First-principles data

Sr2LiO2Br (R-3m) / SevenNet-l3i5 (machine-learned potential) (remark: without LO-TO splitting) / ω_max(Γ) 825 cm-1
Sn3Pb3Si2 (P3m1) / PBEsol (remark: without LO-TO splitting) / ω_max(Γ) 401 cm-1
MgBeZn4Se6 (P3m1) / PBEsol (remark: without LO-TO splitting) / ω_max(Γ) 526 cm-1
CrB-type VB (Cmcm), under uniaxial strain of -0.8% in the [010] direction / PBEsol (remark: without LO-TO splitting) / ω_max(Γ) 799 cm-1
LaScNi2Sn2 (P-3m1), at 2 GPa / r2SCAN (remark: without LO-TO splitting) / ω_max(Γ) 235 cm-1
Ti2SnSe6 (P-3m1), at the lattice parameters of Hf2SnSe6 / r2SCAN+D3(BJ) (remark: without LO-TO splitting) / ω_max(Γ) 265 cm-1
Mg3ZrTi2Pd6 (Immm) / r2SCAN (remark: without LO-TO splitting) / ω_max(Γ) 296 cm-1
Li3Ga (Fm-3m), (110) biaxial strain, ε = -2.4% / PBEsol (remark: without LO-TO splitting) / ω_max(Γ) 422 cm-1
Zr3NiO (Cmcm) / r2SCAN (remark: without LO-TO splitting) / ω_max(Γ) 418 cm-1
Hg3S2Te (R3m) / PET-OMAD-S (machine-learned potential) (remark: without LO-TO splitting) / ω_max(Γ) 274 cm-1
MgCu2HfTe4 (I-42m) / r2SCAN (remark: without LO-TO splitting) / ω_max(Γ) 245 cm-1
Ga2AlBSb4 (P3m1) / LDA (remark: without LO-TO splitting) / ω_max(Γ) 532 cm-1
Pt7Ni2 (P-31m), +2.4% biaxial strain in the (11-20) plane, other dimensions held / MEAM (force field) (remark: without LO-TO splitting) / ω_max(Γ) 168 cm-1
La3Y3Li3Mg2Al (Imm2) / r2SCAN (remark: without LO-TO splitting) / ω_max(Γ) 290 cm-1
ordered In0.4Al0.6P0.8Sb0.2 (R3m), (11-20) biaxial strain, ε = +1% / PBEsol (remark: without LO-TO splitting) / ω_max(Γ) 430 cm-1
Ag5Sn (R32), (10-10) biaxial strain, ε = +3.6% / r2SCAN (remark: without LO-TO splitting) / ω_max(Γ) 134 cm-1
Li6As2O6SeS (R3) / r2SCAN (remark: without LO-TO splitting) / ω_max(Γ) 1045 cm-1
Mg2PbZnSe4 (I-42m) / PET-MAD-S 1.6+D3(BJ) (machine-learned potential) (remark: without LO-TO splitting) / ω_max(Γ) 277 cm-1
Mg2YPd2 (I4/mmm), at the lattice parameters of Mg2YNi2 / PBEsol (remark: without LO-TO splitting) / ω_max(Γ) 380 cm-1
MgTiGa2 (P4/mmm), +1.6% [001] uniaxial strain, lateral dimensions fixed / PET-OMAD-S (machine-learned potential) (remark: without LO-TO splitting) / ω_max(Γ) 304 cm-1
InB2AsSb2 (P3m1) / HSE06 (remark: without LO-TO splitting) / ω_max(Γ) 640 cm-1
ordered Ca2Pd2Zn0.5Cd0.5 (C2/m) / r2SCAN (remark: without LO-TO splitting) / ω_max(Γ) 214 cm-1
CsRbCaFI3 (Imm2) / PET-MAD-S 1.6 (machine-learned potential) (remark: without LO-TO splitting) / ω_max(Γ) 340 cm-1
KZn2AlS4 (I-42m) / PBEsol (remark: without LO-TO splitting) / ω_max(Γ) 453 cm-1